Computed values

Fr2NaSbBr6 [Fm-3m], 121Sb Mössbauer spectrum by r2SCAN+rVV10 => Sb Mössbauer isomer shift with respect to InSb -9.94 mm/s, e²qQ for Sb 0.00 mm/s